Computed values

We ran DFT-PBEsol on NaLi2YP2 (space group P-3m1) (on the lattice of NaLi2AcP2) (remark: doubtful) and found that its static dielectric constant κ is 45.9.